Computed values

[r²SCAN ΔSCF on r²SCAN+rVV10 geometries] hydroxylated w-ZnO(0001) with a bridging OH coverage of 5.6 nm⁻², surface O atom (bonded to H and 2 Zn; accepting an H bond from O; 0.2 Å above the adsorbate-free surface's top heavy atom) beside the adsorbed product of the step O-H* + InEt3 → O-InEt2* + C2H6, surface concentration Γ = 0.92 nm⁻² (remark: its lab check passed, but had no case like this; the slab has an unscreened polarization field; the product may have lower forms): screening component of the substrate-referenced oxygen 1s binding-energy shift = 1.00 eV